First-principles data

| formula | space group | case | functional | remark | isotropic HFCC for ¹³C [MHz] | anisotropic ¹³C HFC A_aniso (A∥ = A_iso + 2A_aniso) [MHz] |
|---|---|---|---|---|---|---|
| carbon (C) | Fd-3m | point defect Se_C, charge -1, spin 1/2, about Cs symmetry, nucleus: C with 3 C at 1.51 to 1.52 Å and 1 Se at 1.87 Å, 1.87 Å from the atom with the most spin, the higher in isotropic coupling's size of 2 such | r2SCAN on HSE06 geometries | this charge is never the stable one; probably depends on the cell's size; in a test radical the isotropic part was over 25% off the all-electron value | 139 | 8.44 |
| 4H-silicon carbide | - | B_C–S_C, 4H polytype, charge 0, spin 1/2, on the hexagonal site of C and the quasi-cubic site of C, about C1 symmetry, nucleus: C with 4 Si at 1.84 to 1.90 Å, 1.84 Å from the atom with the most spin | r2SCAN on HSE06 geometries | probably depends on the cell's size; rough, as it's sensitive to the k-mesh; in a test radical the isotropic part was over 25% off the all-electron value | 32.4 | 1.60 |